Calculated properties

According to LDA (VWN), copper dialuminide [Cmcm, orthorhombic] (lattice parameters set to RhAl₂ values) has an average DOS within approximately ±0.2 eV of the Fermi level of 0.371 states/eV per atom.
At the r2SCAN level, the Ti-Ni-Co compound TiNiCo₄ [F-43m, cubic] (remark: doubtful) shows a crystallographic density Dx of 8.030 g/cc, a ⟨dNN⟩ of 2.453 Å, a cell length a of 6.567 Å and an average nearest-neighbor distance at the 16-coordinate Ni site of 2.752 Å.
At the HSE06 level, MnCr₂Se₄ (manganese chromium selenide) [P-1, triclinic] ((001)-plane biaxial strain: -2%) shows a calculated band gap of 1.04 eV.
According to r2SCAN, Ti4AgAl5 [P4/mmm] has a crystallographic density Dx of 4.481 g/cc, a ⟨dNN⟩ of 2.818 Å, a cell length a of 2.837 Å, a c of 19.99 Å and an average nearest-neighbor distance at the 8-coordinate Ti site of 2.825 Å.
At the revTPSS level, Hf2Ta2CN3 [P4mm] shows a V/N of 11.2 Å³/atom.
At the PBEsol level, Co₄Al₃Si (cobalt aluminum silicide) [P4/mmm, tetragonal] shows a net magnetic moment μ of 0.14 μ_B/atom.
According to r2SCAN, Ba4TeSe3 [R-3m] has a formation energy per atom of -2.31 eV per atom.
At the SOGGA level, the La-Ag-Mg-Ga compound LaAgMgGa₄ [P4/mmm, tetragonal] (remark: without LO-TO splitting) shows a maximum zone-center phonon frequency (no LO-TO splitting) of 241 cm⁻¹.
According to MACE-MPA-0 (machine-learned potential), ordered Sn₀.₂₅Si₀.₇₅Pb [Amm2, orthorhombic] has a formation energy per atom of 0.32 eV per atom.
At the WC level, Co₃NiSi₈ (cobalt nickel silicide) [Pm-3m, cubic] shows an average DOS within approximately ±0.4 eV of the Fermi level of 0.297 states/eV per atom.
According to LDA, the Li-Nb-Os-Pb compound LiNbOsPb [F-43m, cubic] (remark: without LO-TO splitting) has a maximum zone-center phonon frequency (no LO-TO splitting) of 390 cm⁻¹.
According to WC, NaInS₂ (sodium indium sulfide) [R-3m, rhombohedral] has a calculated band gap of 1.79 eV. In experiments on it, the band gap is 2.3 eV.